HSE06 predicts that Mg3BeO4 (P1) has a calculated Eg of 6.23 eV.